First-principles data

pristine AlN(11-20), reaction InCH3(g) → InCH3* (adsorption of a growth species), calculated in a cell of 1.07 square nanometers by r2SCAN+rVV10 => shortest bond from the adsorbed In to the surface's N 2.32 Å, shortest bond from the adsorbed In to the surface's Al 2.78 Å, shortest bond from the adsorbed C to the surface's Al 2.11 Å